{"formula": "Ti2N2ClBr", "case": "neutral Br-on-Cl antisite in a sheet, 24-atom cell, from the pure elements", "xc": "MACE-MPA-0 (machine-learned potential)", "energy of formation [eV]": 0.35}
{"formula": "ordered LiTa₀.₅Nb₀.₅O₃", "sg": "R3, no. 146", "case": "neutral Nb on the Li site (NbLi) (site 1 of 2), 40-site supercell, all Δμ = 0 relative to the elemental phases", "xc": "DFT-PBEsol", "remark": "doubtful: it includes the strain energy of another functional's geometry", "energy of formation [eV]": 2.59}
{"formula": "TiZr₂N₃", "sg": "P3̄m1, no. 164", "case": "neutral vacant N site (VN) (next to 6 Zr), 24-site supercell, all Δμ = 0 relative to the elemental phases", "xc": "PET-MAD-S 1.6 (machine-learned potential)", "energy of formation [eV]": 2.95}
{"formula": "2H-WSe₂", "case": "neutral vacant W site (VW), W-rich chemical potentials, 24 atoms per supercell, biaxial ε_∥ = +0.5% in (0001)", "xc": "PET-OMat-S (machine-learned potential)", "remark": "doubtful: it includes the strain energy of another functional's geometry", "energy of formation [eV]": 4.18}
{"formula": "Ga₅AlAs₆", "sg": "P3m1, no. 156", "case": "neutral Al on the As site (AlAs) (site 2 of 6), 36-site supercell, all Δμ = 0 relative to the elemental phases", "xc": "DFT-PBE", "energy of formation [eV]": 2.35}
{"formula": "HfZrTiN₃", "sg": "P3m1, no. 156", "case": "neutral Zr on the Ti site (ZrTi), in-plane strain: +1.5% biaxial, plane: (0001), cell size: 24 atoms, μ_i = μ_i(pure element)", "xc": "DFT (LDA)", "remark": "doubtful: it includes the strain energy of another functional's geometry", "energy of formation [eV]": -0.16}
{"formula": "fluorite-type CoSi₂", "case": "neutral Si interstitial (Siᵢ), Co-rich environment, 24 atoms per supercell", "xc": "DFT-PBE", "remark": "doubtful: it includes the strain energy of another functional's geometry", "energy of formation [eV]": 3.24}
{"formula": "NaOH", "sg": "Pbcm, no. 57", "case": "neutral vacant O site (VO), 24-site supercell, all Δμ = 0 relative to the elemental phases", "xc": "SevenNet-l3i5 (machine-learned potential)", "energy of formation [eV]": 3.88}
{"formula": "ZnSiO₃", "sg": "C2/m, no. 12", "case": "neutral vacant Zn site (VZn), 30-site supercell, all Δμ = 0 relative to the elemental phases", "xc": "SevenNet-l3i5 (machine-learned potential)", "energy of formation [eV]": 4.10}
{"formula": "AlBAs₂", "sg": "P4̄m2, no. 115", "case": "neutral vacant B site (VB), 32-site supercell, all Δμ = 0 relative to the elemental phases", "xc": "PET-OMat-S (machine-learned potential)", "energy of formation [eV]": 0.91}
{"formula": "SnSi₂CGe₂", "sg": "P3m1, no. 156", "case": "neutral vacant Sn site (VSn), 24-site supercell, all Δμ = 0 relative to the elemental phases", "xc": "DFT (r2SCAN)", "energy of formation [eV]": 4.02}
{"formula": "beta-MoSi₂", "sg": "P6₂22, no. 180", "case": "neutral vacant Si site (VSi), Si-rich environment, 27 atoms per supercell", "xc": "DFT-PBE", "energy of formation [eV]": 1.64}
{"formula": "Nb₂WCN₂", "sg": "P3m1, no. 156", "case": "neutral vacant C site (VC), 24-site supercell, all Δμ = 0 relative to the elemental phases", "xc": "DFT-PBEsol", "energy of formation [eV]": 3.25}
{"formula": "Ba2ZrTiO6", "sg": "Fm-3m", "case": "neutral Ti-on-Zr antisite, 40-atom cell, from the pure elements", "xc": "PET-OMat-S+D3(BJ) (machine-learned potential)", "energy of formation [eV]": 1.06}
{"formula": "Zn₆S₅Se", "sg": "P3m1, no. 156", "case": "neutral vacant Zn site (VZn) (site 1 of 6), 36-site supercell, all Δμ = 0 relative to the elemental phases", "xc": "PET-OMat-S (machine-learned potential)", "energy of formation [eV]": 3.75}
{"formula": "ordered Ge₀.₇₅Si₀.₂₅", "sg": "P3m1, no. 156", "case": "neutral Ge on the Si site (GeSi) (site 2 of 2), Si-rich environment, 32 atoms per supercell", "xc": "RPBE", "remark": "doubtful: it includes the strain energy of another functional's geometry", "energy of formation [eV]": -0.06}
{"formula": "NbTiS₄", "sg": "P6̄m2, no. 187", "case": "neutral vacant Ti site (VTi), 24-site supercell, all Δμ = 0 relative to the elemental phases", "xc": "DFT (LDA)", "remark": "doubtful: it includes the strain energy of another functional's geometry", "energy of formation [eV]": 5.68}
{"formula": "ordered HfTe₁.₅S₁.₅", "case": "neutral Te on the S site (TeS) (site 1 of 3) in a sheet, 32-atom simulation cell, biaxially strained in-plane by +1%, relative to the pure elements", "xc": "DFT-PBEsol", "energy of formation [eV]": 0.54}
{"formula": "Ge2Si9C", "sg": "P3m1", "case": "neutral Si-on-Ge antisite (site 2 of 2), 48-atom cell, from the pure elements", "xc": "PW91", "remark": "doubtful: it includes the strain energy of another functional's geometry", "energy of formation [eV]": -0.18}
{"formula": "TiGeSi", "sg": "Fdd2, no. 43", "case": "neutral H interstitial (Hᵢ), 36-site supercell, all Δμ = 0 relative to the elemental phases", "xc": "PET-MAD-S 1.6 (machine-learned potential)", "energy of formation [eV]": 0.57}
{"formula": "YInN2", "sg": "P4/mmm", "case": "neutral N vacancy (next to 2 In and 4 Y), 32-atom cell, from the pure elements", "xc": "DFT-PBEsol", "energy of formation [eV]": 2.12}
{"formula": "ordered In₁.₅Ga₀.₅O₃", "sg": "R3, no. 146", "case": "neutral Cu interstitial (Cuᵢ), 40-site supercell, all Δμ = 0 relative to the elemental phases", "xc": "PET-OMAD-S (machine-learned potential)", "energy of formation [eV]": 2.82}
{"formula": "luzonite-type In₀.₂₅Ga₀.₇₅As", "case": "neutral vacant In site (VIn), 32-site supercell, all Δμ = 0 relative to the elemental phases", "xc": "r2SCAN+D3(BJ)-ATM", "remark": "doubtful: it includes the strain energy of another functional's geometry", "energy of formation [eV]": 3.75}
{"formula": "FePtNi₆", "sg": "Fm3̄m, no. 225", "case": "neutral vacant Pt site (VPt), 32-site supercell, all Δμ = 0 relative to the elemental phases", "xc": "SevenNet-0 (machine-learned potential)", "energy of formation [eV]": 1.51}